[r2SCAN] B1 Cl1 Mg2 N2 (Pbca, no. 61), for T = 300 K: lattice thermal conductivity = 2.6 W/(m K), isotopically pure lattice thermal conductivity = 2.7 W/(m K), lattice thermal conductivity in 100 nm grains = 2.1 W/(m K), lattice thermal diffusivity = 1.3 mm²/s, isochoric heat capacity = 2.09 MJ/(m³ K), heat capacity weighted anharmonic linewidth percent of frequency = 2.7
[r2SCAN] Ga1 P1 (P42/mnm, no. 136): strongest infrared line = 365 cm-1, strongest infrared line's intensity = 276 km/mol, total infrared intensity = 609 km/mol, highest polar longitudinal frequency = 414 cm-1 [experimental value: Ga1 P1 (zincblende, F-43m): zone-centre LO phonon = 403 cm⁻¹ (Raman)]
[r2SCAN+U] Fe1 O6 Sb1 Sn1 (P42nm, no. 102): volume = 11.4 Å³ per atom
[r2SCAN] B4 F2 Gd4 O11 (C2/c, no. 15): rms displacement at 298 K (Gd, a) = 0.069 Å, rms displacement at 298 K (Gd, b) = 0.069 Å, rms displacement at 298 K (Gd, c) = 0.067 Å, rms displacement at 298 K (B, a) = 0.072 Å, rms displacement at 298 K (B, b) = 0.065 Å, rms displacement at 298 K (B, c) = 0.067 Å
[r2SCAN] PrLuO3 perovskite, for T = 300 K: cubic forces at classical thermal displacements percent of harmonic = 15, four phonon percent of heat carrying phonons scattering = 21, tunnelling percent of conductivity = 19
[r2SCAN] Cu3 K1 Te2 (C2/m, no. 12): strongest infrared line = 110 cm-1, strongest infrared line's intensity = 113 km/mol, total infrared intensity = 399 km/mol, highest polar longitudinal frequency = 214 cm-1
[r2SCAN] Ba1 Mn1 P2 S8 (P-3, no. 147), for T = 600 K: cubic forces at classical thermal displacements percent of harmonic = 26, four phonon percent of heat carrying phonons scattering = 17, tunnelling percent of conductivity = 38
[r2SCAN with spin–orbit coupling] Ag2 Hg1 S2 Se2 Si1 (Fmm2, no. 42) (remark: The undoped crystal's own electrons and holes change the coefficient by 10 μV/K or more up to 10¹⁸ per cm³ at 600 K and up to 10¹⁹ at 900 K, and the second set's often at heavier doping and lower temperature too. Those values, of which some even have their sign reversed, hang on the gap, and on giving electrons and holes the same relaxation time. r2SCAN usually makes a gap too narrow. HSE06 gives these bands a gap of 1.08 eV): undoped conductivity over relaxation time (c, 300 K) = 0.00017 ×10¹⁸ per Ω m s, undoped conductivity over relaxation time (c, 600 K) = 0.036 ×10¹⁸ per Ω m s, undoped conductivity over relaxation time (c, 900 K) = 0.27 ×10¹⁸ per Ω m s
[r2SCAN] Ag1 Al1 S2 (Pna21, no. 33): rms displacement along one axis at 298 K (Ag) = 0.164 Å, rms displacement along one axis at 298 K (Al) = 0.101 Å, rms displacement along one axis at 298 K (S) = 0.111 Å
[r2SCAN] ordered Mg0.5Zn0.5S (Cm, no. 8): mean longitudinal polar phonon = 47 meV
[r2SCAN with spin–orbit coupling] In4 Te3 (Pnnm, no. 58), electrons (remark: The undoped crystal's own electrons and holes change the coefficient by 10 μV/K or more up to 10¹⁸ per cm³ at 600 K and up to 10¹⁹ at 900 K, and the second set's often at heavier doping and lower temperature too. Those values hang on the gap, and on giving electrons and holes the same relaxation time. r2SCAN usually makes a gap too narrow. HSE06 gives these bands a gap of 0.44 eV): Seebeck coefficient at 300 K (doping 1e+18 per cm³) = -298 μV/K, Seebeck coefficient at 300 K (doping 1e+19 per cm³) = -137 μV/K, Seebeck coefficient at 300 K (doping 1e+20 per cm³) = -98 μV/K, Seebeck coefficient at 300 K (doping 1e+21 per cm³) = -30 μV/K
[r2SCAN] Ba2 H6 Ru1 (Fm-3m, no. 225): mean on site force constant (Ba) = 76 N/m, mean on site force constant (Ru) = 390 N/m, mean on site force constant (H) = 70 N/m
[HSE06 with spin–orbit coupling] Cu2 S4 Sn1 Zn1 (P-42c, no. 112), electrons: Seebeck coefficient at 300 K (doping 1e+18 per cm³) = -276 μV/K, Seebeck coefficient at 300 K (doping 1e+19 per cm³) = -110 μV/K, Seebeck coefficient at 300 K (doping 1e+20 per cm³) = -33 μV/K
[HSE06 with spin–orbit coupling] Cl2 H12 Sr7 (P-6, no. 174), electrons: Seebeck coefficient at 600 K (doping 1e+18 per cm³) = -767 μV/K, Seebeck coefficient at 600 K (doping 1e+19 per cm³) = -569 μV/K, Seebeck coefficient at 600 K (doping 1e+20 per cm³) = -371 μV/K, Seebeck coefficient at 600 K (doping 1e+21 per cm³) = -180 μV/K
[r2SCAN with spin–orbit coupling] As1 Ba2 Bi1 Ca2 O1 (I4mm, no. 107), holes (remark: The undoped crystal's own electrons and holes change the coefficient by 10 μV/K or more up to 10¹⁹ per cm³ at 600 K and up to 10¹⁹ at 900 K, and the second set's often at heavier doping and lower temperature too. Those values hang on the gap, and on giving electrons and holes the same relaxation time. r2SCAN usually makes a gap too narrow. HSE06 gives these bands a gap of 0.39 eV): Seebeck coefficient at 300 K (doping 1e+18 per cm³) = 358 μV/K, Seebeck coefficient at 300 K (doping 1e+19 per cm³) = 181 μV/K, Seebeck coefficient at 300 K (doping 1e+20 per cm³) = 55 μV/K
[r2SCAN+U] Al1 Co1 La2 O6 (R-3, no. 148), for T = 600 K: frequency below which heat is carried in 100 nm grains (50%) = 186 cm-1, frequency below which heat is carried in 100 nm grains (90%) = 411 cm-1
[r2SCAN] BaGd2ZnO5 (Pnma): rms displacement at 298 K (Zn, a) = 0.079 Å, rms displacement at 298 K (Zn, b) = 0.078 Å, rms displacement at 298 K (Zn, c) = 0.067 Å, rms displacement at 298 K (O, a) = 0.087 Å, rms displacement at 298 K (O, b) = 0.091 Å, rms displacement at 298 K (O, c) = 0.090 Å
[r2SCAN+U] Ba3FeRu2O9 (P63/mmc) (remark: may be too low, without LO-TO splitting): highest phonon frequency = 702 cm-1
[r2SCAN+U] Ca1 Fe1 O6 Sn2 (P42/nmc, no. 137), for T = 300 K: cubic forces at classical thermal displacements percent of harmonic = 15, four phonon percent of heat carrying phonons scattering = 20, tunnelling percent of conductivity = 18
[HSE06 with spin–orbit coupling] CdZnTe2 (P3m1): undoped Seebeck coefficient (900 K) = -516 μV/K
[HSE06] Na2Si3O7·H2O (P21/c, no. 14), Na 1s core level: binding energy from the valence band top = 1066.98 eV
[r2SCAN+rVV10] Ba5 S6 Sr1 (C2/m, no. 12): highest phonon frequency = 265 cm-1, highest longitudinal phonon frequency at gamma = 265 cm-1, mean phonon frequency = 137 cm-1, Debye temperature of the mean phonon frequency = 263 K, widest phonon gap = 7 cm-1, zero point energy = 25.5 meV/atom
[r2SCAN+rVV10] As4 Cl1 K1 O6 (P6/mmm, no. 191): mean phonon frequency (K) = 91 cm-1, mean phonon frequency (As) = 227 cm-1, mean phonon frequency (O) = 452 cm-1, mean phonon frequency (Cl) = 79 cm-1
[r2SCAN] calcite-type InBO3, for T = 300 K: lattice thermal conductivity within one 100 nm grain (a) = 10 W/(m K), lattice thermal conductivity within one 100 nm grain (b) = 10 W/(m K), lattice thermal conductivity within one 100 nm grain (c) = 8.8 W/(m K)
[HSE06 with spin–orbit coupling] Ba8HfTi7O24 (I4mm), electrons: Seebeck coefficient at 300 K (doping 1e+18 per cm³) = -524 μV/K, Seebeck coefficient at 300 K (doping 1e+19 per cm³) = -325 μV/K, Seebeck coefficient at 300 K (doping 1e+20 per cm³) = -131 μV/K, Seebeck coefficient at 300 K (doping 1e+21 per cm³) = -19 μV/K
[r2SCAN+U] Ca1 O5 V2 (Pmmn, no. 59), for T = 300 K: cubic forces at classical thermal displacements percent of harmonic = 15, four phonon percent of heat carrying phonons scattering = 7, tunnelling percent of conductivity = 5
[HSE06 with spin–orbit coupling] Ge1 Sb2 Te4 (R3m, no. 160), holes: Seebeck coefficient at 600 K (doping 1e+18 per cm³) = 21 μV/K, Seebeck coefficient at 600 K (doping 1e+19 per cm³) = 42 μV/K, Seebeck coefficient at 600 K (doping 1e+20 per cm³) = 92 μV/K, Seebeck coefficient at 600 K (doping 1e+21 per cm³) = 33 μV/K
[r2SCAN+rVV10] I-Cu2WS4 (remark: without LO-TO splitting): top optical phonon = 462 cm⁻¹
[r2SCAN] Ca1 P2 (P21/c, no. 14): static permittivity = 16.6
[r2SCAN+rVV10] Bi3Te2S (P-3m1): highest mode slope = 4.9 cm-1/GPa, highest mode Gruneisen parameter = 0.69, least Gruneisen parameter of modes from 50 cm-1 = -0.2, bulk modulus = 30 GPa
[r2SCAN+rVV10] Co1 Rb2 Se2 (Ibam, no. 72), for T = 300 K: median free path (heat carriers) = 13 nm, median speed (heat carriers) = 1.5 km/s, median lifetime (heat carriers) = 6.3 ps
[r2SCAN+rVV10] Hg2 Mg1 S3 (Cmc21, no. 36), for T = 300 K: cubic forces at classical thermal displacements percent of harmonic = 27, four phonon percent of heat carrying phonons scattering = 40, tunnelling percent of conductivity = 21